When the reaction Y(acac)2* + F* + Hacac(g) → Y(acac)3* + HF(g) at the added Y atom (originally bonded to 6 F) on YF$_{3}$(010) with one added YF$_{3}$ unit (1.66 nm² supercell) is calculated with r2SCAN+rVV10 (remark: not checked against measurements), the ΔE$_{rxn}$ for the ligand-uptake step is 0.17 eV.
We ran rev-vdW-DF2//r2SCAN+rVV10 on the reaction Zr* + F* + Si(CH3)3(OCH3)(g) → Zr(OCH3)* + SiF(CH3)3(g) at a top Zr atom (originally bonded to 6 F; already out on the surface, 6.4 Å from its lattice site) on fluorinated ($\bar{1}$11)-oriented slab of monoclinic ZrO$_{2}$ with 18.0 × 10¹⁴ fluorine atoms per cm² (rebuilt surface structure, A$_{cell}$ = 1.33 nm²) (remark: not checked against measurements; includes a rearrangement of the surface; the surface has many rebuilt forms, and lower ones may exist; the surface is metastable, as it has a lower form) and found that its ΔE$_{rxn}$ for the ligand-uptake step is -0.04 eV.
When the reaction Sc* + F* + Hacnac(g) → Sc(acnac)* + HF(g) (acnac = 4-iminopent-2-en-2-olate) at a top Sc atom (originally bonded to 5 F) on fivefold-coordinated site on ScF$_{3}$(100) (1.62 nm² supercell) is calculated with ωB97M-V//r2SCAN+rVV10 (remark: not checked against measurements; includes a rearrangement of the surface), the ΔE$_{rxn}$ for the ligand-uptake step is -0.59 eV.
We ran HSE06-D3(BJ)//r2SCAN+rVV10 on the reaction HfH2* + F* + SiH4(g) → HfH3* + SiH3F(g) at the added Hf atom (originally bonded to 6 F) on HfF$_{4}$(100) with one added HfF$_{4}$ unit (1.52 nm² supercell) (remark: not checked against measurements) and found that its ΔE$_{rxn}$ for the ligand-uptake step is 0.79 eV.
We ran HSE06-D3(BJ)//r2SCAN+rVV10 on the reaction Al* + F* + HI(g) → AlI* + HF(g) at a top Al atom (originally bonded to 6 F) on six-coordinate site of α-AlF$_{3}$(01$\bar{1}$2) (1.92 nm² supercell) (remark: not checked against measurements) and found that its ΔE$_{rxn}$ for the ligand-uptake step is 0.31 eV.
We ran ωB97M-V//r2SCAN+rVV10 on the reaction Sn(CH3COO)3* + F* + CH3COOH(g) → Sn(CH3COO)4* + HF(g) at a top Sn atom (originally bonded to 6 F) on (001)-oriented SnF$_{4}$ surface (1.65 nm² supercell) (remark: not checked against measurements) and found that its ΔE$_{rxn}$ for the ligand-uptake step is -0.18 eV.
We ran rev-vdW-DF2//r2SCAN+rVV10 on the reaction Ti(acnac)* + Hacnac(g) → Ti(acnac)2* + H* (on O) (acnac = 4-iminopent-2-en-2-olate) at a top Ti atom (originally bonded to 5 O) on bare rutile TiO2(110) (1.15 nm² cell) (remark: not checked against measurements; a state may be metastable; crowded by its periodic images; sensitive to the slab's thickness) and found that its ΔE$_{rxn}$ for the ligand-uptake step is -0.44 eV.
When the reaction Sn(CF3COO)3* + CF3COOH(g) → Sn(CF3COO)4* + H* (on O) at a top Sn atom (originally bonded to 5 O) on clean rutile SnO$_{2}$(110) surface (1.29 nm² supercell) is calculated with r2SCAN+rVV10 (remark: not checked against measurements; a state may be metastable; crowded by its periodic images; sensitive to the slab's thickness), the ΔE$_{rxn}$ for the ligand-uptake step is -0.54 eV.